Cs2Mg3SnP4 (Ibam), temperature: 300 | r2SCAN | κ_L,c(300 K) from DFT (r2SCAN) + phonon BTE: 0.84 W/mK
SrIn2P2 (P63/mmc) | r2SCAN | κ_L,c(300 K) from DFT (r2SCAN) + phonon BTE: 5.32 W/mK
Ta4InBi3O16 (P2, no. 3), temperature: 300 | r2SCAN | κ_L,c(300 K) from DFT (r2SCAN) + phonon BTE: 2.50 W/mK
VNaO2F2 (P2/c, no. 13), temperature: 300 | r2SCAN | κ_L,c(300 K) from DFT (r2SCAN) + phonon BTE: 2.77 W/mK | lattice thermal conductivity enhancement on isotopic purification at room temperature (r2SCAN): 0.11 %
InZnAgTe3 (C2221, no. 20), temperature: 300 | r2SCAN+rVV10 | κ_L,c(300 K) from DFT (r2SCAN) + phonon BTE: 2.33 W/mK
ordered Mg0.5Zn0.5O (Pna21, no. 33), temperature: 300 | r2SCAN | κ_L,c(300 K) from DFT (r2SCAN) + phonon BTE: 26.99 W/mK
BeCd3S4 (Pmn21, no. 31), temperature: 300 | r2SCAN | κ_L,c(300 K) from DFT (r2SCAN) + phonon BTE: 5.85 W/mK | lattice thermal conductivity enhancement on isotopic purification at room temperature (r2SCAN): 2.75 %
BiAlB2O6 (R-3, no. 148), temperature: 300 | r2SCAN | κ_L,c(300 K) from DFT (r2SCAN) + phonon BTE: 6.50 W/mK